Calculated properties

AlTi2C (P63/mmc, #194), V_C–B complex, B uptake from B2H6 with H2 evolution, at a site bordered by 6 Ti, counting the cost of creating the vacancy by moving one C to its elemental phase; PBEsol on rescaled r2SCAN geometries (remark: not checked against measurements); solution energy without ZPE correction 1.60 eV; solution energy including r2SCAN zero-point energy 1.28 eV